First-principles data

crystal, symmetry, functional, result, lab value
RbYScBr6, P-31c, r²SCAN+rVV10, formation energy -1.95 eV atom⁻¹, -
Ag₂CuMnF₈ (silver copper manganese fluoride), "I4̄m2, tetragonal", hybrid DFT (HSE06), computed minimum direct band gap 0.80 eV, -
CeMnPuO₆ (cerium manganese plutonium oxide), "P4₂nm, tetragonal", r²SCAN+U shifted to the HSE06 gap, refractive index for 589 nm light polarised normal to the c axis 2.28; refractive index at 589 nm for light polarized along c 2.69, -
BaAlNpO₆ (barium aluminum neptunium oxide), "P312, trigonal", r²SCAN shifted to the HSE06 gap, direct absorption onset at α = 1 μm⁻¹ 3.01 eV; computed excess of the optical onset over the energy gap 0.14 eV; direct absorption onset at α = 10 μm⁻¹ 3.86 eV; α_direct at λ = 589 nm 0.00 per μm; theoretical maximum power conversion efficiency of a 0.5 μm thick solar cell from direct absorption 3.5 %, -
Pd-Pt compound Pd₃Pt, "I4/mmm, tetragonal", DFT (r2SCAN), DOS(E_F) (with SOC) 1.39 per eV per atom, -
Au4ZnBi, P4/mmm, DFT (r2SCAN), average volume per atom 19.0 Å³/atom, -
BaAgSe₂ (barium silver selenide), "P4/nmm, tetragonal", r²SCAN+rVV10, average partial charge on silver by Bader partitioning 0.23 e; average partial charge on barium by Bader partitioning 1.40 e; average partial charge on selenium by Bader partitioning -0.81 e, -
Mn-Pt-Al compound MnPt₄Al₃, "R3̄m, rhombohedral", DFT (r2SCAN), saturation magnetic polarisation J_s 0.44 T; spin polarisation at the Fermi level 4 %, -
zircon thorium orthogermanate, -, DFT (r2SCAN), K/μ 3.00; longitudinal wave velocity 5.86 km/s; transverse acoustic velocity 2.82 km/s; Debye-averaged speed of sound 3.17 km/s; Debye temp. 388 K; lower limit of lattice thermal conductivity 1.1 W/(m K), -
ReBr₂Cl₃, "P1̄, triclinic", r²SCAN+rVV10, DOS(E_F) (with SOC) 0.52 per eV per atom, -
LiTh₂Si₂ (lithium thorium silicide), "P4/mbm, tetragonal", DFT (r2SCAN), number of electrons in occupied 6d states per Th atom 3.0; band center ε_6d − E_F of occupied Th states -2.20 eV; number of electrons in occupied 5f states per Th atom 0.4; band center ε_5f − E_F of occupied Th states -1.68 eV; number of electrons in occupied 3p states per Si atom 2.9; band center ε_3p − E_F of occupied Si states -2.56 eV, -
La₃Al₂Ge₄ (lanthanum aluminum germanide), "C2/m, monoclinic", DFT (r2SCAN), wavelength of the dip in reflectivity 450 nm; reflectivity at the bottom of the spectral dip 42 %, -
calcium iron arsenide (CaFe₂As₂), "I4/mmm, tetragonal", DFT (r2SCAN), largest on-site spin moment (sphere-integrated) 2.80 μ_B, ordered moment 0.8 μB (for Fe)
AmVSi₂O₇, "C2, monoclinic", r²SCAN+U, saturation magnetic polarisation J_s 0.71 T, -
ZrTi3Pd2, P4mm, DFT (r2SCAN), reflectivity (450 nm) 60 %; reflectivity (550 nm) 63 %; reflectivity (633 nm) 65 %; reflectivity (650 nm) 65 %, -
Ba3GdRu2O9, P63/mmc, DFT (r2SCAN), G-modulus 50.4 GPa; modulus of elasticity in tension 133 GPa; Poisson coefficient 0.32; density 6.83 g/cm³; inverse volume compressibility 126 GPa; universal elastic anisotropy index 0.28, -